| Compound | Space group | Functional | Result | expt. |
|---|---|---|---|---|
| HoAl2Si2 | P-3m1, trigonal | r²SCAN | volume 19.7 Å³/atom | - |
| PtS | P42/mmc, tetragonal | HSE06 | calculated least direct gap 1.76 eV | band gap = 0.64 eV (thermal gap) |
| Sc4NiTe | Pnma, orthorhombic | a learned potential, on slabs that it relaxed and DFT didn't | mean surface energy of the equilibrium shape, from slabs that a learned potential relaxed and DFT didn't 1.26 J/m²; share of the equilibrium shape on its main form of face, from slabs that a learned potential relaxed and DFT didn't 26 %; flatness of the equilibrium shape, from slabs that a learned potential relaxed and DFT didn't 1.057; elongation of the equilibrium shape, from slabs that a learned potential relaxed and DFT didn't 1.16; sphericity of the equilibrium shape, from slabs that a learned potential relaxed and DFT didn't 0.95 | - |
| Pb2WO5 | C2/m, monoclinic | r2SCAN+rVV10 | density 8.28 g/cm³; energy above competing phases 23 meV/atom; cohesive energy 5.49 eV/atom | - |